Computed values

MACE-MPA-0 (machine-learned potential) predicts that the Pr₂NBi(1 0 0) surface (space group P4/nmm, #129) (4.6 Å film) has a γ_surf of 0.69 J/m2.
HSE12s predicts that the (110) surface of HfSnS3Se (space group Imm2) (5.2 Å film) has an electron affinity (EA) of 4.52 eV.
HSE06 predicts that CaPb₂Br₆ (space group C2/m, #12) has a computed bandgap of 4.15 eV.
PBEsol predicts that the (010) surface of Zn3Se2Te (space group Cc) (6.1 Å film) has a γ_surf of 0.38 J/m2.
r²SCAN+D3(BJ) gives a bromine-on-sulfur substitution (BrS) in TaSnS₂Se₂ (space group P3̄m1, #164) (1 in 8) a substitution energy of 0.46 eV.
PBEsol gives the Fe₂Co₂Ge(0001) surface (space group R3̄m, #166) (8.2 Å film) a γ_surf of 2.55 J/m2.
r2SCAN gives a silicon-on-gallium substitution (SiGa) in ZrCu₂Ga (space group Fm3̄m, #225) (1 in 8) a substitution energy of 0.55 eV.
BLYP predicts that a neutral ruthenium-site vacancy (VRu) in Hf₃Ru₂Ir (space group P4/mmm, #123) (24-atom cell) has an electronic DOS in a window of about ±0.4 eV centered on the Fermi energy of 0.500 states/eV per atom.
PBEsol gives a rhenium-on-molybdenum substitution (ReMo) in TiWMo₂Co₁₂ (space group P6̄m2, #187) (1 in 6) a substitution energy of 0.04 eV.
BEEF-vdW predicts that Ti₅SiCN₃ (space group Imm2, #44) has a ΔE_f of -1.05 eV atom⁻¹.
PBEsol gives CdZn2O3 (space group Cmc21) an a-axis lattice constant of 3.336 angstrom, a unit-cell parameter b of 17.89 angstrom, a c lattice constant of 5.267 angstrom, a crystallographic density D_x of 6.154 g/cc, a mean nearest-neighbour (NN) spacing of 2.005 angstrom and an average nearest-neighbor distance around Zn (CN = 4) of 1.982 angstrom.
r²SCAN+rVV10 gives Fe4Pd5 (space group I4/mmm) an electronic DOS in a window of about ±0.4 eV centered on the Fermi energy of 0.814 states/eV per atom, a spin polarization around the Fermi energy of -66.62 % and a highest spin magnetic moment among all atomic sites of 3.315 μ_B.